{"compound": "CrP2", "system": "film, in (100) orientation,, thickness: approx. 7 Å", "method": "DFT (r2SCAN)", "N(E) within ~0.2 eV of EF [states/eV per atom]": 0.479}
{"compound": "C3NTi2V2", "space_group": "R-3m", "method": "hybrid DFT (HSE06)", "N(E) within ~0.2 eV of EF [states/eV per atom]": 0.344}
{"compound": "CuTa5W4(110)", "space_group": "P4/mmm", "system": "d_slab = 4.5 Å", "method": "hybrid DFT (HSE06)", "N(E) within ~0.2 eV of EF [states/eV per atom]": 0.863}
{"compound": "GaLa2Ni2(010)", "space_group": "C2/c", "system": "d_slab = 8.2 Å", "method": "vdW-DF-C09", "N(E) within ~0.2 eV of EF [states/eV per atom]": 0.815}
{"compound": "BaBiIn3", "system": "film, in (100) orientation,, thickness ≈ 7 Å, Pb substituted for the outermost In", "method": "hybrid DFT (HSE06)", "remark": "doubtful", "N(E) within ~0.2 eV of EF [states/eV per atom]": 0.433}
{"compound": "Ag9Cu", "space_group": "C2/m", "method": "DFT (r2SCAN)", "N(E) within ~0.2 eV of EF [states/eV per atom]": 0.262}
{"compound": "AgSr5Zn4(101)", "space_group": "P4/mmm", "system": "d_slab = 7.5 Å", "method": "DFT (PBEsol)", "N(E) within ~0.2 eV of EF [states/eV per atom]": 0.838}
{"compound": "InScZn(10-10)", "space_group": "P-62m", "system": "d_slab = 6.6 Å", "method": "DFT (r2SCAN)", "N(E) within ~0.2 eV of EF [states/eV per atom]": 0.856}
{"compound": "ZrRh5Al4", "space_group": "P4/mmm", "system": "(101) surface, 8.7 Å film", "method": "HISS", "N(E) within ~0.2 eV of EF [states/eV per atom]": 0.252}
{"compound": "AgLaPb", "system": "film, in (11-20) orientation,, thickness ≈ 7 Å, Au substituted for the outermost Ag", "method": "DFT (PBEsol)", "remark": "doubtful", "N(E) within ~0.2 eV of EF [states/eV per atom]": 0.585}
{"compound": "Ru5Ir", "space_group": "P-62m", "system": "(10-10) surface, 8.1 Å film", "method": "DFT (PBEsol)", "N(E) within ~0.2 eV of EF [states/eV per atom]": 1.455}
{"compound": "AuSi2Y2", "system": "film, in (100) orientation,, thickness ≈ 10 Å, indices referred to the ordered cell", "method": "DFT (LDA)", "N(E) within ~0.2 eV of EF [states/eV per atom]": 0.540}
{"compound": "Ba2IrO3", "space_group": "Immm", "method": "SG4", "N(E) within ~0.2 eV of EF [states/eV per atom]": 0.270}
{"compound": "AlNi2Sc", "space_group": "Fm-3m", "method": "hybrid DFT (HSE06)", "N(E) within ~0.2 eV of EF [states/eV per atom]": 0.425, "average Fermi velocity [10⁵ m/s]": 6.729}
{"compound": "Co3FeNi8(10-10)", "space_group": "P-31m", "system": "d_slab = 11.0 Å", "method": "DFT (r2SCAN)", "N(E) within ~0.2 eV of EF [states/eV per atom]": 0.985, "spin polarization near the Fermi level [%]": -65.10, "largest single-site spin moment (m_max) [μB]": 3.055}
{"compound": "AuCuSn(110)", "space_group": "F-43m", "system": "d_slab = 6.4 Å", "method": "hybrid DFT (HSE06)", "remark": "doubtful", "N(E) within ~0.2 eV of EF [states/eV per atom]": 0.300}